DFT results

When the reaction Pt(acac)2(g) + 8 O2(g) → Pt(s) + 10 CO2(g) + 7 H2(g) (acac: acetylacetonate) is calculated with rev-vdW-DF2 (remark: this method missed its lab check, putting depositions too far uphill), the electronic energy change of the reaction, ΔE is -31.23 eV, the reaction Gibbs energy at 200 °C with all gaseous species at partial pressures of 1 bar is -36.93 eV, the reaction Gibbs energy at 300 °C with all gaseous species at partial pressures of 1 bar is -37.87 eV and the reaction Gibbs energy at 400 °C with all gaseous species at partial pressures of 1 bar is -38.84 eV.